DFT results

ligand-exchange reaction Co(tmeda)Cl2(g) + SiH2Cl2(g) → CoH(tmeda)Cl(g) + SiHCl3(g), tmeda: tetramethylethylenediamine by PBE0-D3(BJ)//ωB97X-D3(BJ) (remark: not checked against measurements) => reaction enthalpy ΔH_r (298 K) 88.3 kJ/mol